According to GGA-PBEsol, trigonal Ga3Sc2AlPN5 (No. 143) (biaxial ε_∥ = +3%, (11-20) plane) has an orientationally averaged effective hole mass (harmonic average) of 0.444 m₀, an E_strain of 18.57 meV/atom and an average in-plane normal stress (+ tensile, − compressive) of 7.389 GPa.
According to GGA-PBE, rhombohedral YHfC2 (No. 166) (lattice fixed to that of YNbC2) has an electronic density of states at the Fermi level N(E_F) of 0.434 states/eV per atom and a Fermi velocity averaged over the Fermi surface of 6.395 10⁵ m/s.
According to GGA-PBE, tetragonal ordered Cd0.25Mg0.25Zn0.5Se (No. 111) (biaxial ε_∥ = +1.6%, (110) plane) has a lattice constant a of 5.902 Å, a c-axis length of 6.063 Å, a ρ of 4.588 g/cm³, an average nearest-neighbor distance of 2.546 Å, a shortest bond length from Cd to its first coordination sphere of 2.675 Å and a maximum first-shell bond length around cadmium of 2.685 Å.
According to CHGNet 0.3.0 (machine-learned potential), a 2D form of PtS2 (remark: without LO-TO splitting) has a maximum zone-center phonon frequency (no LO-TO splitting) of 312 cm⁻¹.
At the r²SCAN level, alpha-Zr (P63/mmc) shows a near-Fermi-level density of states (DOS, window half-width ≈ 0.2 eV) of 0.838 states/eV per atom.
At the PET-MAD-S 1.6 (machine-learned potential) level, orthorhombic ordered Sc0.5In0.25Al0.25N (No. 47) (under 15 GPa) shows an atomic volume of 10.3 Å3/atom.
According to GGA-PBE, NaAuF4 (I4/mcm) (remark: doubtful) has a m_e* of 2.53 m₀.
According to GGA-PBE, cubic Ba3CdF8 (No. 221) has an enthalpy of formation of -3.43 eV per atom.
According to CHGNet 0.3.0 (machine-learned potential), trigonal MgZn2O3 (No. 156) (biaxial ε_∥ = -1%, (0001) plane) has an atomic volume of 12.2 Å3/atom.
According to MACE-MPA-0 (machine-learned potential), a 2D form of ZrSnS4 (uniaxial strain of +2% in the sheet plane, transverse to the shortest primitive vector) (remark: without LO-TO splitting) has a maximum zone-center phonon frequency (no LO-TO splitting) of 295 cm⁻¹.
According to GW (G0W0@PBE), alpha-cristobalite-like CO2 (P41212) (-3.6% biaxial strain in the (001) plane, other dimensions held) has a calculated minimum direct band gap of 9.902 eV.
At the PW91 level, tetragonal Hf2Ti2VN5 (No. 139) (remark: doubtful: it includes the strain energy of another functional's geometry) shows an enthalpy of formation of -1.79 eV per atom.
According to r2SCAN+rVV10, trigonal VSnSe4 (No. 164) (remark: doubtful: it includes the strain energy of another functional's geometry) has an enthalpy of formation of -0.58 eV per atom.
At the PET-OMat-S (machine-learned potential) level, cubic Cd2Bi (No. 227) shows an atomic volume of 26.1 Å3/atom.
At the GGA-PBE level, orthorhombic Ti2N2O (No. 36) (+2% [100] uniaxial strain, lateral dimensions fixed) (remark: doubtful) shows an orientationally averaged effective hole mass (harmonic average) of 1.841 m₀.
At the r²SCAN level, hexagonal LaFe5 (No. 191) shows an atomic volume of 15.9 Å3/atom.